- ordered Hf0.5Zr0.5O2 (space group Pc, #7), complex of a native O interstitial and H in an interstitial position, polar orthorhombic, layer-by-layer Hf/Zr ordering on (001), defect charge -1, O site (nearest neighbors: 2 Hf at 2.04–2.14 Å, 1 Zr at 2.17 Å): r2SCAN Bader charge of O (one atom 3.9 Å from the defect's centre) -1.33 e, Bader charge of Hf (one atom 4.3 Å from the defect's centre) 2.64 e, Bader charge of O (one atom 4.4 Å from the defect's centre) -1.33 e, Bader charge of O (one atom 4.7 Å from the defect's centre) -1.32 e
- sapphire (Al2O3), complex of N substituting for O and Cl substituting for O, q = +2: r2SCAN Bader charge of O (mean over 2 atoms 3.6 Å from the defect's centre) -1.67 e, Bader charge of Al (one atom 3.7 Å from the defect's centre) 2.49 e, Bader charge of O (one atom 3.9 Å from the defect's centre) -1.66 e